Computed values

We ran r²SCAN+rVV10 on Y-doped, O-deficient tetragonal HfO2 (P42/nmc) with Y on 6.25% of cation sites and compensating vacancies on 1.56% of O sites (epitaxially strained to the (111) plane of the polar phase at +2% biaxial strain, in its own lowest-energy orientation, single Hf30Y2O63 SQS) (remark: not checked against measurements; the tetragonal cell is distorted, and is tetragonal only on average) and found that its orientationally averaged ε∞ is 4.65.
When Pca2₁ ZrO2 with 18.8% Gd on cation sites, compensated by vacancies on 4.69% of O sites (fully relaxed, single Zr26Gd6O61 SQS) is calculated with HSE06 (remark: not checked against measurements; the polar phase is strongly distorted; a more distorted form of the stress-free polar phase is lower), the orientationally averaged ε∞ is 4.50.
When tetragonal (P42/nmc) HfO2 with Al on 12.5% of the cation sites and compensating vacancies on 3.12% of the O sites (clamped to the polar phase's (001) plane at +2% biaxial strain, in its own lowest orientation, one quasi-random Hf28Al4O62 cell) is calculated with r²SCAN+rVV10 (remark: not checked against measurements; the tetragonal cell is distorted, and is tetragonal only on average), the orientationally averaged ε∞ is 4.43.
When polar o-Hf0.5Zr0.5O2 co-doped on the cation sublattice with Ga (3.12%) and Ta (3.12%) (fully relaxed, single Hf15Zr15GaTaO64 SQS) is calculated with LDA (remark: not checked against measurements), the orientationally averaged ε∞ is 5.35.
We ran PBEsol on (Zn, W)-codoped t-ZrO2 (P42/nmc) with dopants on 3.12% and 3.12% of cation sites, respectively (fully relaxed, single Zr30ZnWO64 SQS) (remark: not checked against measurements) and found that its orientationally averaged ε∞ is 5.58.
When tellurium-doped ZrO2 in the polar Pca2_1 phase, Te on 6.25% of cation sites (fully relaxed, single Zr30Te2O64 SQS) is calculated with PBEsol (remark: not checked against measurements), the orientationally averaged ε∞ is 5.68.
We ran LDA on Gd-doped, O-deficient tetragonal Hf0.5Zr0.5O2 (P42/nmc) with Gd on 6.25% of cation sites and compensating vacancies on 1.56% of O sites (epitaxially strained to the (111) plane of the polar phase at +1% biaxial strain, in its own lowest-energy orientation, single Hf15Zr15Gd2O63 SQS) (remark: not checked against measurements; the tetragonal cell is distorted, and is tetragonal only on average) and found that its orientationally averaged ε∞ is 5.30.
We ran LDA on Pca2₁ HfO2 with 6.25% Be on cation sites, compensated by vacancies on 3.12% of O sites (fully relaxed, single Hf30Be2O62 SQS) (remark: not checked against measurements) and found that its orientationally averaged ε∞ is 4.98.
We ran PBEsol on Yb-doped, O-deficient tetragonal Hf0.5Zr0.5O2 (P42/nmc) with Yb on 6.25% of cation sites and compensating vacancies on 1.56% of O sites (fully relaxed, single Hf15Zr15Yb2O63 SQS) (remark: not checked against measurements) and found that its orientationally averaged ε∞ is 5.32.
We ran r²SCAN+rVV10 on tetragonal (P42/nmc) ZrO2 with Si on 6.25% of the cation sites (clamped to the polar phase's (001) plane at +1% biaxial strain, in its own lowest orientation, one quasi-random Zr30Si2O64 cell) (remark: not checked against measurements; the tetragonal cell is distorted, and is tetragonal only on average) and found that its orientationally averaged ε∞ is 4.90.
We ran r²SCAN+rVV10 on polar o-ZrO2 co-doped on the cation sublattice with Gd (6.25%) and Ta (6.25%) (fully relaxed, single Zr28Gd2Ta2O64 SQS) (remark: not checked against measurements) and found that its orientationally averaged ε∞ is 5.06.
We ran LDA on Pca21-phase HfO2 doped with 6.25% Gd and 3.12% Si (cation-site basis) and containing 1.56% compensating O vacancies (O-site basis) (fully relaxed, single Hf29Gd2SiO63 SQS) (remark: not checked against measurements) and found that its orientationally averaged ε∞ is 5.05.